compound & space group & theory & remark & ΔH_mix relative to Zr3S4Se2 (Cm) and Zr3Te4Se2 (Cm) [meV/atom] \\
\hline
Zr3Te2S2Se2 & Cm & r²SCAN & doubtful: it includes the strain energy of another functional's geometry & 10.15 \\